Q: What does LAK on r2SCAN geometries give for an O atom (bonded to 2 In, 1 Ga and 1 Zn at 1.85 to 2.32 Å) in amorphous indium gallium zinc oxide with an atomic ratio of In:Ga:Zn = 1:3:6 (non-defective cell, melt-quench realization 1) (remark: such values missed their lab check; a learned potential made the glass)?
A: The ¹⁷O quadrupole coupling C_Q (eQV_zz/h) is 2.10 MHz.

Task: estimate the HSE06 on r2SCAN geometries result for an O atom (bonded to 2 In and 1 Zn; 3.72 Å from the defect) at an O vacancy holding two H (charge +2; as one H on metal and a hydroxyl; the missing O was bonded to 3 In and 1 Zn; nearest metals Zn at 1.9 Å, In at 2.1 Å, In at 2.2 Å, In at 2.4 Å and In at 3.6 Å) in amorphous indium gallium zinc oxide with an atomic ratio of In:Ga:Zn = 4:1:1 (remark: such values missed their lab check; a learned potential made the glass).
Answer: ¹⁷O quadrupole coupling C_Q (eQV_zz/h) 4.64 MHz

Q: What does HSE06 on r2SCAN geometries give for an O atom (bonded to 3 In at 2.00 to 2.15 Å) in InGaZnO4 in a low-density amorphous state at 5.24 g/cm³ (non-defective cell, melt-quench realization 1) (remark: such values missed their lab check; a learned potential made the glass)?
A: The ¹⁷O quadrupole coupling C_Q (eQV_zz/h) is -5.15 MHz.

Q: What does LAK on r2SCAN geometries give for an O atom (of a hydroxyl; neighbours In at 2.18 Å (which has 6 O), In at 2.35 Å (6 O), In at 2.36 Å (6 O); H at 0.974 Å; 0.97 Å from the defect) at interstitial H (charge +1; as a hydroxyl; nearest metals In at 2.7 Å, In at 2.8 Å, In at 2.9 Å, In at 2.9 Å and In at 3.0 Å) in amorphous In-Ga-Zn oxide (In:Ga:Zn = 2:3:1) (remark: such values missed their lab check; a learned potential made the glass)?
A: The ¹⁷O quadrupole coupling C_Q (eQV_zz/h) is -6.16 MHz and the η (EFG) is 0.73.

Q: What does HSE06 on r2SCAN geometries give for an O atom (neighbours In at 2.05 Å (which has 5 O), In at 2.15 Å (5 O), Zn at 2.20 Å (4 O), In at 2.23 Å (6 O); 2.61 Å from the defect) at interstitial H (charge -1; as H on metal; nearest metals Zn at 1.7 Å, In at 1.9 Å, In at 2.6 Å, Zn at 2.7 Å and In at 3.0 Å) in amorphous In-Ga-Zn oxide (In:Ga:Zn = 2:1:1) (remark: such values missed their lab check; a learned potential made the glass; usually not the lowest form at this charge)?
A: The ¹⁷O quadrupole coupling C_Q (eQV_zz/h) is 3.63 MHz and the η (EFG) is 0.70.

Task: estimate the HSE06 on r2SCAN geometries result for an O atom (bonded to 3 In; 3.99 Å from the defect) at an O vacancy holding two H (charge 0; as two H on metals; the missing O was bonded to 1 In and 3 Zn; nearest metals Zn at 1.9 Å, Zn at 2.1 Å, In at 2.1 Å, Zn at 2.8 Å and Zn at 3.3 Å) in amorphous indium gallium zinc oxide with an atomic ratio of In:Ga:Zn = 3:1:1 (remark: such values missed their lab check; a learned potential made the glass).
Answer: ¹⁷O quadrupole coupling C_Q (eQV_zz/h) 5.59 MHz

Task: estimate the HSE06 on r2SCAN geometries result for an O atom (bonded to 2 In and 2 Ga at 1.86 to 2.19 Å) in amorphous indium gallium zinc oxide with an atomic ratio of In:Ga:Zn = 1:3:2 (non-defective cell, melt-quench realization 2) (remark: such values missed their lab check; a learned potential made the glass).
Answer: ¹⁷O quadrupole coupling C_Q (eQV_zz/h) -1.00 MHz

Q: What does HSE06 on r2SCAN geometries give for an O atom (of a hydroxyl; neighbours Zn at 2.05 Å (which has 4 O), Zn at 2.23 Å (4 O), In at 2.29 Å (6 O), Zn at 2.44 Å (5 O); H at 0.972 Å; 0.97 Å from the defect) at interstitial H (charge +1; as a hydroxyl; nearest metals Zn at 2.4 Å, Zn at 2.6 Å, Zn at 2.6 Å, In at 2.7 Å and Zn at 2.8 Å) in amorphous ternary oxide containing indium and zinc in a mole ratio of 1 to 2 (remark: such values missed their lab check; a learned potential made the glass)?
A: The ¹⁷O quadrupole coupling C_Q (eQV_zz/h) is -6.09 MHz and the η (EFG) is 0.28.

Task: estimate the DFT-r2SCAN result for an O atom (bonded to 1 Ga and 2 Zn; 2.65 Å from the defect) at interstitial H (charge +1; as a hydroxyl; nearest metals Zn at 2.4 Å, Zn at 2.5 Å, Ga at 2.6 Å, In at 2.7 Å and In at 2.8 Å) in amorphous indium gallium zinc oxide with an atomic ratio of In:Ga:Zn = 4:2:3 (remark: such values missed their lab check; a learned potential made the glass).
Answer: ¹⁷O quadrupole coupling C_Q (eQV_zz/h) 4.33 MHz and η (EFG) 0.86

Q: What does DFT-r2SCAN give for an O atom (bonded to 2 In and 2 Ga; 3.59 Å from the defect) at an O vacancy (charge +2; the missing O was bonded to 3 In and 1 Ga; nearest metals In at 2.1 Å, Ga at 2.1 Å, In at 2.4 Å, In at 2.7 Å and Ga at 3.1 Å) in amorphous In-Ga oxide (In:Ga = 2:1) (remark: such values missed their lab check; a learned potential made the glass)?
A: The ¹⁷O quadrupole coupling C_Q (eQV_zz/h) is -2.82 MHz and the η (EFG) is 0.70.

Q: What does DFT-r2SCAN give for an O atom (bonded to 2 Ga and 2 Zn; 3.58 Å from the defect) at interstitial H (charge +1; as a hydroxyl; nearest metals Zn at 2.5 Å, In at 2.7 Å, Ga at 2.8 Å, Ga at 3.0 Å and In at 3.1 Å) in amorphous indium gallium zinc oxide with an atomic ratio of In:Ga:Zn = 3:1:2 (remark: such values missed their lab check; a learned potential made the glass; the structure isn't a minimum in HSE06)?
A: The ¹⁷O quadrupole coupling C_Q (eQV_zz/h) is 3.09 MHz and the η (EFG) is 0.86.

Task: estimate the HSE06 on r2SCAN geometries result for an O atom (bonded to 1 In and 3 Ga; 2.56 Å from the defect) at an O vacancy holding one H (charge +1; as H on metal; the missing O was bonded to 2 In and 2 Ga; nearest metals Ga at 1.8 Å, Ga at 2.2 Å, In at 2.3 Å, In at 2.7 Å and Ga at 3.5 Å) in amorphous ternary oxide containing indium and gallium in a mole ratio of 1 to 2 (remark: such values missed their lab check; a learned potential made the glass; includes a lasting rearrangement of the glass).
Answer: ¹⁷O quadrupole coupling C_Q (eQV_zz/h) -2.80 MHz

Q: What does HSE06 on r2SCAN geometries give for an O atom (bonded to 2 In and 2 Zn; 3.41 Å from the defect) at interstitial H (charge -1; as H on metal; nearest metals Zn at 1.5 Å, Zn at 1.9 Å, Zn at 2.3 Å, In at 2.7 Å and Zn at 3.3 Å) in amorphous In-Ga-Zn oxide (In:Ga:Zn = 2:1:2) (remark: such values missed their lab check; a learned potential made the glass; usually not the lowest form at this charge; includes a lasting rearrangement of the glass)?
A: The ¹⁷O quadrupole coupling C_Q (eQV_zz/h) is -1.55 MHz.

Task: estimate the LAK on r2SCAN geometries result for an O atom (bonded to 3 In at 2.02 to 2.09 Å) in amorphous indium gallium zinc oxide with an atomic ratio of In:Ga:Zn = 10:1:1 (non-defective cell, melt-quench realization 4) (remark: such values missed their lab check; a learned potential made the glass).
Answer: ¹⁷O quadrupole coupling C_Q (eQV_zz/h) 4.48 MHz

Task: estimate the DFT-r2SCAN result for an O atom (bonded to 1 In, 1 Ga and 2 Zn at 1.90 to 2.28 Å) in amorphous indium gallium zinc oxide with an atomic ratio of In:Ga:Zn = 1:1:2 (non-defective cell, melt-quench realization 6) (remark: such values missed their lab check; a learned potential made the glass).
Answer: ¹⁷O quadrupole coupling C_Q (eQV_zz/h) 4.32 MHz and η (EFG) 0.41

Task: estimate the DFT-r2SCAN result for an O atom (bonded to 2 Ga and 1 Zn; to 2 Ga and 2 Zn without the defect; 2.93 Å from the defect) at an O vacancy holding two H (charge 0; as two H on metals; the missing O was bonded to 2 Ga and 1 Zn; nearest metals Ga at 1.8 Å, Zn at 2.0 Å, Zn at 2.5 Å, Zn at 2.6 Å and Zn at 3.5 Å) in amorphous ternary oxide containing gallium and zinc in a mole ratio of 1 to 2 (remark: such values missed their lab check; a learned potential made the glass; includes a lasting rearrangement of the glass).
Answer: ¹⁷O quadrupole coupling C_Q (eQV_zz/h) 4.29 MHz and η (EFG) 0.56

Q: What does HSE06 on r2SCAN geometries give for an O atom (bonded to 3 In and 1 Zn; 3.73 Å from the defect) at interstitial H (charge -1; as H on metal; nearest metals Zn at 1.7 Å, In at 1.7 Å, Zn at 2.5 Å, In at 3.1 Å and In at 3.3 Å) in amorphous indium gallium zinc oxide with an atomic ratio of In:Ga:Zn = 5:1:3 (remark: such values missed their lab check; a learned potential made the glass; usually not the lowest form at this charge)?
A: The ¹⁷O quadrupole coupling C_Q (eQV_zz/h) is 3.46 MHz.

Task: estimate the r2SCAN with semicore states result for an O atom (bonded to 1 Ga and 3 Zn at 1.83 to 2.10 Å) in amorphous ternary oxide containing gallium and zinc in a mole ratio of 1 to 5 (non-defective cell, melt-quench realization 2) (remark: such values missed their lab check; a learned potential made the glass).
Answer: ¹⁷O quadrupole coupling C_Q (eQV_zz/h) -2.48 MHz